DFT results

diamond (carbon), P_C, 1 out of 32 by r²SCAN+D3(BJ) (remark: doubtful: it includes the strain energy of another functional's geometry) => substitutional energy 6.2 eV
bixbyite lanthanum sesquioxide, Lu_La (site 2 of 2), 1 out of 16 by AM05 (remark: doubtful: it includes the strain energy of another functional's geometry) => substitutional energy 0.0 eV
VSiC₂ [R3m, No. 160], Sc_V, 1 out of 7 by PBEsol => substitutional energy -0.7 eV
ordered Cd₀.₅Hg₀.₅S₀.₅Se₀.₅ [P3m1, No. 156], I_Se, 1 out of 9 by LAK (remark: doubtful: it includes the strain energy of another functional's geometry) => substitutional energy 0.4 eV